Calculations on a C atom (in a molecule with no bond to the surface; bonded to 3 H and C; 3.2 Å above the adsorbate-free surface's top heavy atom; one of 2 alike) of intact adsorbed GaEt3 on amorphous SiO2 with 4.1 OH per nm² (coverage 0.69 per nm²) with PBEsol ΔSCF on r²SCAN+rVV10 geometries (remark: not checked against measurements; one small patch, and a learned potential made the glass; the surface is metastable, as it has a lower form) yield a C 1s core-level shift (CLS) referenced to the C atom with 3 H and one C as neighbors in an isolated GaEt3 molecule of -1.07 eV.